YMnAl₁₁ (C2/m, no. 12) by r2SCAN -> average Bader volume of Y 16.5 Å3, average Bader volume of Mn 19.5 Å3, average Bader volume of Al 16.4 Å3